formula & system & functional & remark & isotropic 17O hyperfine parameter at the most spin-polarized atom in charge state +1 [MHz] \\
\hline
Si on Hf's site near the interface of monoclinic HfO2(001) on amorphous SiO2 & 3.9 Å from interface 1 on the m-HfO$_{2}$ side, 7-fold O-coordinated site & HSE06 & one site in one model; this method missed its lab check & -62.0 \\